Computed values

At the GW (G0W0 from PBE) level, ZrWO5 (Pm, #6) (biaxial ε∥ = +2%, (001) plane) shows a calculated Eg (direct) of 2.311 eV. At the PBE level, a 2D form of SbVSe4 shows an electron work function of 5.3 eV. According to rSCAN, a 2D form of PbSe (remark: without LO-TO splitting) has a highest Γ-point phonon frequency of 201 cm^-1. According to PBEsol, a sheet of ScSbSe2Te has an electron effective mass of 0.16 mₑ. According to LDA, Li2TiGeO5 (P4/nmm, #129) (at p = 5 GPa) has a calculated band gap of 3.6 eV. At the SevenNet-0 (machine-learned potential) level, Sn2NbZrO6 (P4/mmm, #123) shows a lowest optical phonon frequency at Γ (imaginary shown as negative) of -168.7 cm^-1. According to PBEsol, ScFeO3 (R-3, #148) (remark: doubtful) has an electron effective mass of 4.26 mₑ. According to MACE-MPA-0 (machine-learned potential), HfSiGe2O8 (P-1, #2) has a lowest optical phonon frequency at Γ (imaginary shown as negative) of 103.5 cm^-1.